Simulation summary

La4Th (R-3m) / PBEsol with the coupling to phonons / Sommerfeld coefficient 59.19 mJ/(mol K²)
Ba2Cu2Se (R-3m) / PBEsol with the coupling to phonons / Sommerfeld coefficient 6.35 mJ/(mol K²)